Relaxed structures from a DFT study of these cases:
- N on C's site with added H near the interface of SiO2 on 4H-SiC(11-20)
- N on C's site near the interface of SiO2 on 4H-SiC(11-20)

They can include metastable forms and reference structures, such as a clean host or a free molecule. Learned potentials proposed many of the starting structures, and made any amorphous part.

A periodic cell (C79H4NO57Si106, charge +1), relaxed in r2SCAN:
247
Lattice="10.6618 0 0 0 10.0772 0 0.455 0.5969 26.1351" pbc="T T T"
C 8.106 2.118 0.517
Si 2.806 0.161 0.615
C 2.827 2.083 0.582
C 6.421 9.523 0.608
Si 8.121 0.216 0.704
Si 4.574 5.193 0.712
C 4.554 7.082 0.656
C 10.051 7.226 0.736
Si 6.345 7.628 0.654
Si 1.023 2.639 0.763
Si 6.333 2.728 0.761
C 0.936 4.535 0.774
C 6.339 4.6 0.809
Si 9.923 5.357 0.776
C 1.087 9.518 0.751
Si 1.176 7.674 0.882
Si 9.023 2.734 2.127
Si 0.127 0.177 2.217
Si 5.45 0.155 2.153
Si 3.7 2.674 2.178
C 3.687 4.557 2.237
C 7.271 7.113 2.218
Si 3.721 7.718 2.245
Si 9.048 7.776 2.226
C 3.677 9.621 2.193
C 9.016 9.663 2.224
C 5.465 2.043 2.254
C 0.122 2.061 2.259
C 9.029 4.625 2.264
Si 1.914 5.168 2.281
Si 7.251 5.228 2.299
C 1.984 7.038 2.369
Si 2.803 0.172 3.742
C 2.797 2.064 3.739
C 8.137 2.093 3.718
C 6.359 9.621 3.722
Si 8.13 0.2 3.751
Si 1.015 2.685 3.788
Si 6.354 2.687 3.775
C 1.019 4.567 3.816
C 6.352 4.577 3.81
Si 4.58 5.204 3.775
Si 9.912 5.218 3.798
C 4.613 7.104 3.777
C 9.917 7.12 3.782
Si 1.038 7.724 3.817
Si 6.381 7.737 3.758
C 1.03 9.614 3.762
Si 0.136 0.173 5.301
Si 5.467 0.172 5.277
C 0.132 2.064 5.325
C 5.467 2.064 5.314
Si 3.688 2.688 5.287
Si 9.02 2.698 5.285
C 3.69 4.578 5.318
C 9.021 4.585 5.33
Si 1.916 5.207 5.332
Si 7.245 5.213 5.328
C 1.924 7.103 5.349
C 7.255 7.109 5.311
Si 3.701 7.729 5.306
Si 9.026 7.739 5.31
C 3.691 9.617 5.293
C 9.016 9.63 5.299
Si 2.801 0.172 6.831
Si 8.131 0.178 6.834
C 2.799 2.067 6.837
C 8.13 2.071 6.838
Si 6.353 2.691 6.848
Si 4.582 5.209 6.85
Si 6.362 7.733 6.838
C 6.354 9.62 6.832
Si 1.02 2.691 6.858
C 1.026 4.579 6.873
C 6.356 4.58 6.866
Si 9.913 5.214 6.855
C 4.587 7.105 6.853
C 9.916 7.111 6.856
Si 1.03 7.732 6.864
C 1.023 9.62 6.852
C 5.461 2.068 8.395
C 10.792 2.07 8.409
Si 3.684 2.688 8.373
Si 9.016 2.694 8.38
C 3.692 4.579 8.397
C 9.024 4.583 8.395
Si 1.916 5.21 8.401
Si 7.25 5.211 8.389
C 1.92 7.107 8.406
C 7.253 7.108 8.385
Si 3.693 7.731 8.376
Si 9.029 7.735 8.384
C 3.687 9.617 8.383
C 9.017 9.623 8.383
Si 5.464 10.252 8.37
Si 10.794 10.254 8.385
C 2.792 2.065 9.916
C 8.121 2.07 9.927
Si 6.347 2.689 9.933
C 6.361 4.579 9.937
Si 4.59 5.204 9.921
Si 9.916 5.211 9.922
C 4.598 7.1 9.926
C 9.921 7.108 9.933
Si 1.033 7.736 9.93
Si 6.371 7.739 9.907
C 1.015 9.626 9.938
C 6.347 9.624 9.921
Si 2.792 10.246 9.915
Si 8.127 10.253 9.915
Si 1.012 2.692 9.951
C 1.031 4.581 9.95
Si 3.67 2.686 11.443
Si 3.692 7.726 11.41
C 5.444 2.072 11.489
C 10.771 2.083 11.518
Si 9 2.694 11.463
C 3.702 4.588 11.477
C 9.032 4.583 11.462
Si 1.922 5.209 11.482
Si 7.258 5.207 11.459
C 1.943 7.105 11.477
C 7.258 7.106 11.453
Si 9.048 7.742 11.465
C 3.686 9.596 11.473
C 9.003 9.626 11.461
Si 5.448 10.259 11.451
Si 10.78 10.263 11.475
C 2.736 2.042 12.925
N 4.645 7.047 12.917
C 8.076 2.054 13.003
Si 6.325 2.694 13.044
C 6.37 4.596 13.024
Si 4.595 5.139 13.015
Si 9.946 5.232 12.977
C 9.952 7.117 13.009
Si 1.066 7.751 13.013
Si 6.409 7.752 12.959
C 0.997 9.624 13.014
C 6.295 9.621 12.993
Si 2.757 10.242 12.993
Si 8.087 10.231 12.994
Si 1.011 2.725 13.069
C 1.078 4.622 13.055
Si 3.568 2.606 14.447
Si 3.846 7.687 14.408
Si 8.97 2.732 14.455
C 9.034 4.613 14.485
Si 7.291 5.299 14.51
C 2.087 7.198 14.515
C 7.252 7.161 14.497
Si 9.022 7.707 14.533
C 3.732 9.519 14.463
C 8.987 9.562 14.48
Si 10.699 10.222 14.52
C 5.353 2.046 14.574
C 10.717 2.04 14.596
C 3.734 4.525 14.595
Si 1.982 5.322 14.602
Si 5.453 10.228 14.589
H 8.5 9.94 15.387
H 2.864 2.125 15.65
O 4.78 7.23 15.678
O 0.955 5.067 15.831
O 3.097 9.426 15.803
O 6.186 9.459 15.843
O 5.464 2.697 15.887
O 6.441 5.007 15.87
Si 10.008 5.314 15.931
O 9.688 6.926 15.858
O 0.585 9.464 15.859
O 8.443 2.341 15.972
O 0.33 2.436 16.001
Si 4.993 4.29 16.017
Si 6.304 7.817 15.984
Si 1.789 8.39 15.971
Si 9.675 2.801 16.962
O 9.592 4.425 17.228
O 1.66 7.579 17.341
O 4.349 4.626 17.439
O 6.934 7.469 17.429
O 9.674 2.055 18.352
Si 7.162 8.108 18.929
Si 4.549 4.272 19.005
Si 1.73 7.775 18.952
O 8.607 8.853 18.966
O 5.853 9.043 19.131
O 3.308 8.031 19.196
O 3.975 2.809 19.277
O 6.12 4.297 19.348
O 0.624 8.898 19.334
O 3.716 10.426 19.611
O 1.404 6.454 19.835
Si 9.311 2.096 19.929
O 3.758 5.323 19.912
Si 4.405 9.014 19.852
Si 9.833 9.188 20.001
Si 3.294 1.733 20.245
O 1.7 1.97 20.25
O 7.759 2.432 20.159
O 7.187 7.066 20.151
O 9.687 0.64 20.466
Si 6.873 3.68 20.649
O 10.165 3.192 20.744
Si 2.466 5.691 20.808
Si 0.991 2.96 21.315
O 7.739 4.851 21.328
O 1.754 4.38 21.401
O 9.726 8.375 21.382
O 4.597 8.631 21.405
Si 7.173 6.333 21.599
O 5.793 3.239 21.742
O 3.714 1.772 21.8
O 3.011 6.608 22.031
O 5.653 6.34 22.169
Si 4.41 7.357 22.388
Si 4.997 2.198 22.666
O 8.109 6.989 22.74
O 1.015 2.284 22.794
Si 8.991 8.34 22.817
O 5.905 0.916 22.977
O 7.998 9.573 23.122
Si 7.197 0.656 23.914
O 8.08 2.023 23.922
O 4.417 7.892 23.908
O 4.538 2.895 24.037
O 10.045 3.771 24.044
O 10.138 8.272 23.963
Si 0.86 3.126 24.165
O 2.226 4.016 24.339
O 7.593 4.56 24.43
Si 8.646 3.302 24.737
Si 3.642 3.666 25.118
Si 3.967 8.352 25.376
Si 10.307 8.979 25.399
O 6.479 10.467 25.374
O 4.32 5.096 25.528
Si 7.771 5.795 25.497
O 7.452 7.42 25.462
O 0.974 9.954 25.524
O 3.877 9.992 25.479
O 9.155 10.114 25.521
O 0.76 2.45 25.639
H 6.015 2.88 25.736
O 9.38 5.651 25.676
O 2.479 7.742 25.703
H 1.918 5.529 26.039

A periodic cell (C79H4NO57Si106, charge -1), relaxed in r2SCAN:
247
Lattice="10.6618 0 0 0 10.0772 0 0.455 0.5969 26.1351" pbc="T T T"
C 8.115 2.123 0.515
Si 2.823 0.164 0.611
C 2.841 2.086 0.576
C 4.571 7.088 0.638
C 6.434 9.533 0.629
Si 8.137 0.223 0.715
Si 4.588 5.197 0.701
C 10.069 7.231 0.731
Si 6.363 7.636 0.658
C 1.103 9.521 0.743
Si 1.038 2.644 0.767
Si 6.345 2.739 0.762
C 0.954 4.541 0.769
C 6.356 4.61 0.804
Si 9.941 5.362 0.773
Si 1.194 7.678 0.878
Si 9.043 2.741 2.131
Si 0.15 0.183 2.218
Si 5.472 0.161 2.168
Si 3.719 2.68 2.177
C 3.709 4.564 2.225
C 7.295 7.12 2.211
Si 3.744 7.724 2.237
Si 9.072 7.783 2.228
C 3.698 9.628 2.182
C 9.039 9.67 2.223
C 0.143 2.067 2.26
C 5.484 2.05 2.25
C 9.051 4.633 2.257
Si 1.936 5.174 2.279
Si 7.272 5.237 2.298
C 2.008 7.045 2.359
Si 2.83 0.18 3.74
C 2.822 2.073 3.731
C 8.162 2.101 3.713
C 6.387 9.629 3.72
Si 8.158 0.208 3.756
Si 1.041 2.693 3.792
Si 6.379 2.696 3.777
C 1.047 4.575 3.809
C 6.379 4.586 3.802
Si 4.607 5.213 3.771
Si 9.94 5.226 3.798
C 4.641 7.112 3.759
C 9.946 7.128 3.772
Si 1.067 7.732 3.818
Si 6.41 7.745 3.759
C 1.058 9.622 3.753
Si 0.17 0.181 5.306
Si 5.5 0.181 5.282
C 0.163 2.073 5.321
C 5.498 2.075 5.307
Si 3.719 2.698 5.287
Si 9.051 2.707 5.289
C 3.723 4.588 5.305
C 9.054 4.595 5.321
Si 1.948 5.217 5.334
Si 7.277 5.222 5.328
C 1.958 7.113 5.339
C 7.29 7.118 5.296
Si 3.736 7.739 5.301
Si 9.061 7.748 5.311
C 3.724 9.628 5.275
C 9.05 9.639 5.29
Si 2.84 0.184 6.827
Si 8.17 0.187 6.838
C 2.835 2.079 6.824
C 8.166 2.082 6.83
Si 4.618 5.222 6.848
C 4.626 7.116 6.827
C 9.956 7.121 6.841
Si 6.401 7.743 6.837
C 1.062 9.631 6.84
C 6.394 9.631 6.818
Si 1.058 2.701 6.863
Si 6.389 2.702 6.852
C 1.063 4.59 6.864
C 6.393 4.591 6.855
Si 9.951 5.225 6.857
Si 1.071 7.742 6.871
C 3.731 9.632 8.35
C 0.173 2.081 8.403
C 5.503 2.081 8.383
Si 3.725 2.702 8.374
Si 9.059 2.705 8.385
C 3.734 4.591 8.38
C 9.066 4.594 8.383
Si 1.96 5.223 8.405
Si 7.29 5.225 8.392
C 1.966 7.12 8.399
C 7.299 7.12 8.366
Si 3.741 7.745 8.372
Si 9.076 7.745 8.384
C 9.064 9.634 8.368
Si 0.179 10.262 8.395
Si 5.507 10.262 8.37
C 2.841 2.076 9.898
C 8.167 2.082 9.916
Si 6.39 2.705 9.936
C 1.079 4.594 9.94
C 6.405 4.595 9.924
Si 4.63 5.232 9.923
Si 9.966 5.224 9.922
C 4.635 7.122 9.886
C 9.98 7.119 9.911
Si 6.412 7.749 9.905
C 1.071 9.637 9.927
C 6.399 9.638 9.897
Si 2.853 10.251 9.91
Si 8.175 10.263 9.914
Si 1.066 2.704 9.957
Si 1.097 7.747 9.956
Si 3.72 2.71 11.44
C 9.079 4.592 11.446
C 7.325 7.13 11.426
Si 9.098 7.754 11.447
C 3.735 9.611 11.418
C 9.075 9.639 11.434
Si 5.494 10.265 11.448
C 5.496 2.089 11.472
C 10.824 2.093 11.512
Si 9.054 2.703 11.462
C 3.75 4.602 11.458
Si 1.981 5.228 11.487
Si 7.305 5.237 11.457
C 2.004 7.12 11.5
Si 3.782 7.727 11.461
Si 10.849 10.267 11.487
N 4.765 7.014 12.753
C 2.788 2.058 12.895
Si 6.376 7.749 12.934
C 8.133 2.06 12.987
Si 6.379 2.728 13.03
C 1.126 4.634 13.046
C 6.42 4.617 13.006
Si 9.998 5.241 12.963
Si 4.649 5.256 12.994
C 10.001 7.122 12.973
C 1.067 9.631 13.014
C 6.384 9.634 12.954
Si 2.858 10.235 13.006
Si 8.145 10.229 12.97
Si 1.078 2.733 13.072
Si 1.131 7.764 13.067
Si 3.624 2.613 14.42
Si 9.026 2.722 14.444
C 3.808 9.697 14.384
C 5.416 2.089 14.536
C 9.075 4.608 14.472
Si 7.324 5.314 14.495
C 7.295 7.169 14.459
Si 9.051 7.708 14.468
C 9.061 9.56 14.451
Si 10.788 10.195 14.544
Si 5.466 10.255 14.527
C 10.777 2.024 14.606
C 3.785 4.557 14.556
Si 2.051 5.358 14.596
C 2.002 7.226 14.654
Si 3.55 8.199 15.239
H 8.549 9.925 15.349
H 2.904 2.217 15.641
O 4.856 7.304 15.72
O 1 4.997 15.803
O 9.746 6.92 15.791
O 6.276 9.505 15.78
O 5.516 2.732 15.866
O 6.47 5.038 15.866
Si 10.063 5.298 15.899
Si 6.37 7.866 15.926
O 0.604 9.458 15.932
O 8.492 2.339 15.97
O 0.381 2.411 16.023
Si 5.014 4.32 15.969
Si 1.39 8.066 16.269
O 2.882 8.532 16.715
Si 9.724 2.801 16.949
O 9.638 4.425 17.217
O 4.328 4.617 17.4
O 7.033 7.513 17.382
O 0.909 7.262 17.614
O 9.72 2.078 18.368
Si 7.036 8.113 18.892
Si 4.408 4.303 18.971
O 5.576 8.81 19.025
Si 1.355 7.688 19.111
O 8.368 9.043 19.05
O 3.944 2.8 19.28
O 2.94 7.968 19.3
O 5.948 4.45 19.433
O 0.413 8.966 19.45
O 3.606 10.389 19.552
O 3.474 5.307 19.809
Si 4.152 8.911 19.779
Si 9.255 2.181 19.906
O 7.702 2.579 20.005
O 7.179 7.101 20.146
Si 9.619 9.297 20.063
Si 3.241 1.702 20.207
O 1.112 6.46 20.152
O 1.648 1.962 20.261
O 9.518 0.743 20.557
Si 6.79 3.75 20.618
O 10.123 3.224 20.782
Si 2.323 5.667 20.886
O 7.689 4.876 21.328
Si 0.939 2.921 21.35
O 9.552 8.439 21.417
O 4.427 8.601 21.352
O 1.721 4.317 21.517
Si 7.134 6.363 21.582
O 5.789 3.204 21.738
O 3.697 1.728 21.761
O 5.607 6.364 22.127
O 2.983 6.52 22.099
Si 4.347 7.35 22.37
Si 4.959 2.179 22.64
O 0.978 2.216 22.824
O 8.043 6.974 22.778
Si 8.905 8.336 22.873
O 5.854 0.903 23.003
O 7.912 9.549 23.215
Si 7.143 0.677 23.947
O 8.047 2.028 23.924
O 4.412 7.91 23.885
O 4.508 2.894 24.007
O 10.042 3.752 24.047
O 10.101 8.272 23.972
Si 0.853 3.098 24.174
O 2.212 3.999 24.343
O 7.604 4.566 24.431
Si 8.64 3.297 24.739
Si 3.64 3.665 25.111
Si 3.977 8.358 25.363
Si 10.312 8.985 25.403
O 6.46 10.513 25.419
O 4.329 5.094 25.515
Si 7.79 5.802 25.495
O 7.476 7.429 25.464
O 0.987 9.953 25.512
O 3.88 9.996 25.465
O 9.169 10.129 25.529
O 0.759 2.445 25.656
H 6.024 2.911 25.731
O 9.4 5.658 25.667
O 2.491 7.745 25.694
H 1.935 5.531 26.033
